Calculated properties

## Li₄SrP₂ in No. 166, Sm substitutional on Sr, at the defect's most favorable μ limit
r2SCAN with HSE06 band edges results
midgap formation energy: -0.13 eV